crystal & symmetry & system & theory & remark & result \\
\hline
monoclinic hafnium(IV) oxide & - & vanadium on the Hf site, net spin moment: 1 μB for charge 0, 2 μB for charge -1 & DD-r2SCAN & - & mass-weighted displacement ΔQ between charge states 0 and -1 2.11 amu^½ Å; largest atom displacement on changing charge state, 0/-1 0.14 Å \\
α-quartz silicon(IV) oxide & - & Ir at an interstitial site (Ir$_{\mathrm{i}}$), net magnetization 0 μB (q = -1), 1 μB (q = -2), metastable geometry for q = -2 & r2SCAN & one charge would lose its carrier to a band & mass-weighted displacement ΔQ between charge states -1 and -2 11.10 amu^½ Å; largest atom displacement on changing charge state, -1/-2 0.86 Å \\
beta-trisilicon tetranitride & - & N antisite on the Si site (NSi), net magnetization 0 μB (q = -3), 1 μB (q = -4), metastable geometry for q = -3 & HSE06 & one charge is never the lowest (negative U); the same atoms are lower as another defect; an unsure charge correction & mass-weighted displacement ΔQ between charge states -3 and -4 3.95 amu^½ Å; largest atom displacement on changing charge state, -3/-4 0.68 Å \\
α-germanium & - & Hg substitutional (HgGe), net spin moment: 2 μB for charge 0, 1 μB for charge -1 & r2SCAN & the spin is unsure; less sure for a partly filled level; depends on the cell's size & mass-weighted displacement ΔQ between charge states 0 and -1 1.00 amu^½ Å; largest atom displacement on changing charge state, 0/-1 0.03 Å \\
diamond cubic elemental silicon & Fd$\bar{3}$m & complex of a Pt substitutional and Na at an interstitial site (Pt$_{\mathrm{Si}}$–Na$_{\mathrm{i}}$), net spin moment: 0 μB for charge +1, 1 μB for charge 0 & HISS & the spin is unsure & mass-weighted displacement ΔQ between charge states +1 and 0 2.76 amu^½ Å; largest atom displacement on changing charge state, +1/0 0.19 Å \\
α-aluminum(III) oxide & - & Ru at an interstitial site (Ru$_{\mathrm{i}}$), net spin moment: 0 μB for charge +2, 1 μB for charge +1 & HISS & - & mass-weighted displacement ΔQ between charge states +2 and +1 1.59 amu^½ Å; largest atom displacement on changing charge state, +2/+1 0.19 Å \\
hexagonal gallium mononitride & - & Rh at an interstitial site (Rh$_{\mathrm{i}}$), net spin moment: 2 μB for charge +1, 1 μB for charge 0 & HISS & - & mass-weighted displacement ΔQ between charge states +1 and 0 11.27 amu^½ Å; largest atom displacement on changing charge state, +1/0 0.94 Å \\
4H-carborundum & P6$_3$mc & F on the C site (FC), hexagonal C site, spin moment 1 μB in charge state 0 and 0 μB in charge state -1, metastable in charge state 0 & DD-r2SCAN & - & mass-weighted displacement ΔQ between charge states 0 and -1 1.08 amu^½ Å; largest atom displacement on changing charge state, 0/-1 0.14 Å \\
wurtzite aluminium nitride & - & vacant Al site (VAl), net spin moment: 3 μB for charge 0, 2 μB for charge -1 & HSE06 & - & mass-weighted displacement ΔQ between charge states 0 and -1 1.11 amu^½ Å; largest atom displacement on changing charge state, 0/-1 0.08 Å \\
baddeleyite (zirconium(IV) oxide) & - & Co on the Zr site (CoZr), net spin moment: 5 μB for charge +2, 4 μB for charge +1 & HISS & the same atoms are lower as another defect; the spin is unsure & mass-weighted displacement ΔQ between charge states +2 and +1 3.80 amu^½ Å; largest atom displacement on changing charge state, +2/+1 0.32 Å \\
interstitial H near the interface of amorphous Al2O3 on amorphous SiO2 & - & 2.5 Å into the amorphous Al2O3 from interface 2, bonded to 1 O at charge +1, bonded to 2 Al at charge -1 & HSE06 & one site in one model; its depth differs with its charge; this method missed its lab check; includes rebonding & mass-weighted displacement ΔQ between charge states +1 and -1 11.8 amu^½ Å \\
monoclinic ordered Hf$_{0.5}$Zr$_{0.5}$O$_2$ & Pc & W on the Hf site (WHf), net spin moment: 1 μB for charge +1, 2 μB for charge 0 & HISS & - & mass-weighted displacement ΔQ between charge states +1 and 0 1.56 amu^½ Å; largest atom displacement on changing charge state, +1/0 0.11 Å \\
beta-Ga$_{2}$O$_{3}$ & C2/m & technetium-on-gallium substitution, 4-coordinate Ga site, mean Ga–O bond length 1.84 Å, spin-only moments 1 μB (charge +3) and 2 μB (charge +2), charge +2 in a higher-lying local minimum & r2SCAN & - & mass-weighted displacement ΔQ between charge states +3 and +2 1.99 amu^½ Å; largest atom displacement on changing charge state, +3/+2 0.09 Å \\
interstitial H atom in the vicinity of the a-HfO$_2$/a-InGa$_3$Zn$_2$O$_8$ interface & - & 0.2 Å inside a-InGa$_3$Zn$_2$O$_8$ from interface 1, coordinated by 1 O (q = +1) or by 1 Hf and 1 Zn (q = -1) & HSE06 & one site in one model; one charge is only metastable; this method missed its lab check; includes rebonding & mass-weighted displacement ΔQ between charge states +1 and -1 17.7 amu^½ Å \\
InGaZnO4 & P2/m & Li on Zn's site next to a vacancy of In, with its cations ordered, on the In site with 6 O neighbours at a mean 2.19 Å, net spin 2 μB at charge -2 and 1 μB at charge -3 & r2SCAN & one charge is never the lowest (negative U); the pair isn't bound at some charges & mass-weighted displacement ΔQ between charge states -2 and -3 1.37 amu^½ Å; largest atom displacement on changing charge state, -2/-3 0.08 Å \\
O vacancy in the vicinity of the a-Al$_2$O$_3$/a-ZrO$_2$ interface & - & layer: amorphous Al$_2$O$_3$, distance from interface 1: 3.0 Å, bonded atoms: 3 Al & HSE06 & one site in one model; the glass itself may hold the carrier; not converged with the cell's size; a lower structure may be missing; this method missed its lab check; includes rebonding & mass-weighted displacement ΔQ between charge states +2 and 0 14.8 amu^½ Å \\
V_O near an interface of HfO$_2$/SiO$_2$/Si(110) & - & in amorphous HfO$_2$, 0.9 Å from the first SiO$_2$/HfO$_2$ interface (interface 2), site coordinated by 3 Hf & HSE06 & one site in one model; a lower structure may be missing; this method missed its lab check; includes rebonding & mass-weighted displacement ΔQ between charge states +2 and 0 26.6 amu^½ Å \\